Al(CH3)2BrCl surface species on an Al3Ti(110) slab with aluminum termination
functional: r²SCAN+rVV10//rev-vdW-DF2
remark: the same calculation in rev-vdW-DF2 missed its lab check
formation energy relative to Al(s), HBr(g), CH4(g), HCl(g) and H2(g): -2.50 eV

MoH2(cyclo[CCHCHCHCH])Cp adsorbed on Mo(111)
functional: r²SCAN+rVV10//rev-vdW-DF2
remark: the same calculation in rev-vdW-DF2 missed its lab check
formation energy relative to Mo(s), CH4(g) and H2(g): 7.69 eV